At the DFT (r2SCAN) level, N on O's site in a stack of amorphous HfO2 between TiN(111) electrodes with 5.2 more O per nm² (1.3 Å from the electrode's outer plane at interface 1, at a site bonded to 1 Hf + 3 Ti, 8.6×10¹³ per cm²) (remark: one site in one model; includes a wider rearrangement of the stack; not checked against measurements) shows a formation energy at the electrode's Fermi level (against N2 molecules and O2 molecules) of 0.40 eV.